Simulation summary

At the HSE06 (partly with r²SCAN force constants) + T-matrix and Boltzmann transport level, Mo in an interstitial position in 4H-CSi (4H polytype, neutral, averaged over directions) (remark: the same calculation in r2SCAN missed its lab check; rough, as it's largely extrapolated to long waves; from a small supercell, whose images affect the defect strongly) shows a 300 K lattice thermal conductivity at a defect density of 1E21 cm-3 of 53.0 W/(m·K).